Nb8Re (space group #139)
functional: HISS
N(E) within ~0.2 eV of E_F: 0.946 states/eV per atom

W4Se5S3 (space group #8), [010] axis strained uniaxially by +0.75%
functional: rev-vdW-DF2
calculated bandgap energy: 0.91 eV

LiTaO3 (space group #62)
functional: DFT-PBEsol
CBM effective mass: 1.00 m0

B2 RhAl (space group #221), -1.5% isotropic strain within the (001) plane
functional: LAK
mean atomic volume: 13.4 A^3/atom

Y3Ru2In (space group #123), [100] axis strained uniaxially by +2%
functional: optB88-vdW
N(E) within ~0.2 eV of E_F: 0.545 states/eV per atom

CoPd4Zn (space group #123)
functional: DFT-PBEsol
N(E) within ~0.2 eV of E_F: 0.773 states/eV per atom
degree of spin polarisation around E_F: -53.76 %
largest local spin magnetic moment μ_spin: 2.033 μB
atomic orbital magnetic moment (most magnetic element): 0.104 μB

Mg2Cd2ZnS5 (space group #1), P1 chemical order, 60% hetero-pairs
functional: DFT-PBEsol
calculated bandgap energy: 1.97 eV

CaAu5Si2 (space group Immm)
functional: DFT (LDA)
formation energy: -0.37 eV/atom

Pd4Si (space group P4/nmm), +3.6% shear strain between [100] and [001]
functional: DFT-PBEsol
N(E) within ~0.2 eV of E_F: 0.393 states/eV per atom
elastic strain energy: 3.455 meV atom⁻¹
shear stress σ_s: 2.049 GPa

LiTiSe2 (space group R-3m), on the lattice of LiCrSe2
functional: DFT-HSE06
largest local spin magnetic moment μ_spin: 0.887 μB

Ce2CuO4 (space group #139)
functional: DFT-r2SCAN
N(E) within ~0.2 eV of E_F: 0.505 states/eV per atom
degree of spin polarisation around E_F: 86.16 %
largest local spin magnetic moment μ_spin: 0.688 μB

C4Cl3CoO4Si (space group #146), [11-20] axis strained uniaxially by -1.5%
functional: CHGNet 0.3.0+D3(BJ) (machine-learned potential)
mean atomic volume: 18.8 A^3/atom

MgWO4 (space group #88)
functional: DFT-r2SCAN
CBM effective mass: 1.37 m0

UNi2B2C (space group #139)
functional: optB86b-vdW
N(E) within ~0.4 eV of E_F: 1.029 states/eV per atom
largest local spin magnetic moment μ_spin: 1.156 μB

ErTi2Ga4 (space group #139)
functional: PBEsol+DMFT
largest long-lived d-shell local moment in the paramagnetic state: 0.283 μB
largest unscreened (instantaneous) d-shell local moment: 1.659 μB
quasiparticle mass renormalisation: 1.203

Pt3Ni4 (space group #12)
functional: DFT-r2SCAN
crystallographic density D_x: 15.19 g/cm³
mean NN distance: 2.557 Å
cell parameter a: 8.130 Å
unit-cell parameter b: 3.764 Å
unit-cell parameter c: 5.941 Å
∠(a, c) of the conventional cell: 99.56 degrees

HfTiAu8Zn6 (space group #65), [100] axis strained uniaxially by -1.2%
functional: MACE-MPA-0 (machine-learned potential)
elastic strain energy: 0.184 meV atom⁻¹
uniaxial stress σ (positive in tension): -0.282 GPa

In3Al2B2N7 (space group #107), under an applied pressure of 3 GPa
functional: DFT-PBEsol
N(E) within ~0.4 eV of E_F: 0.115 states/eV per atom

Nb4Ir4Ga2BiSb (space group #82)
functional: DFT-HSE06
calculated bandgap energy: 1.04 eV

Si (space group C2/m)
functional: AFQMC
E_coh: 4.675 eV/atom
measured: Si (Fd-3m): cohesive energy = 4.64 eV per atom (at 0 K)

Ba5Bi2OS (space group #123)
functional: DFT-r2SCAN
c13: 20.05 GPa
c33: 68.85 GPa
c44: 18.67 GPa
Hill-averaged Poisson ratio: 0.250
longitudinal acoustic velocity (polycrystalline average): 3.369 km/s
transverse acoustic velocity v_T in polycrystalline form: 1.946 km/s

Mg3ZnS4 (space group #215)
functional: GLLB-SC
calculated bandgap energy: 5.16 eV

CsCdN3O6 (space group #146)
functional: DFT-PBEsol
lowest optical-branch frequency at the BZ center (negative for an imaginary mode): 59.58 cm-1
average ε_∞: 3.128
polarization-averaged long-wavelength refractive index: 1.769
double refraction (n_e − n_o): -0.004

PbCd2ZnSe4 (space group Cm), +0.8% biaxial strain in the (010) plane
functional: DFT-HSE06
mean atomic volume: 29.4 A^3/atom

SrPt2Zn3 (space group #63)
functional: OFR2
N(E) within ~0.4 eV of E_F: 0.388 states/eV per atom

CsNaCd2P2 (space group P4mm)
functional: DFT-PBEsol
c33: 30.44 GPa
c44: 5.76 GPa
Hill-averaged Poisson ratio: 0.295
longitudinal acoustic velocity (polycrystalline average): 3.030 km/s
transverse acoustic velocity v_T in polycrystalline form: 1.635 km/s
θ_D from elastic constants: 181.3 K

face-centered cubic Ar
functional: HSE06+D3
mean atomic volume: 42.5 A^3/atom

CBrN (space group #160)
functional: TASK
remark: doubtful
CBM effective mass: 1.15 m0

CdCo2AsP (space group I4mm)
functional: MACE-MPA-0 (machine-learned potential)
B_0: 117 GPa

CoNi3Ge2 (space group P4mm), on the lattice of PtNi3Ge2
functional: DFT-r2SCAN
degree of spin polarisation around E_F: -12.23 %
largest local spin magnetic moment μ_spin: 1.462 μB

NbB2F8 (space group C2/m), on the lattice of VB2F8
functional: rev-vdW-DF2
N(E) within ~0.4 eV of E_F: 0.743 states/eV per atom

V2Sn3S2Se8 (space group P3m1), on the lattice of Ta2Sn3S2Se8
functional: PBEsol+DMFT
largest long-lived d-shell local moment in the paramagnetic state: 1.232 μB
largest unscreened (instantaneous) d-shell local moment: 2.040 μB
quasiparticle mass renormalisation: 2.092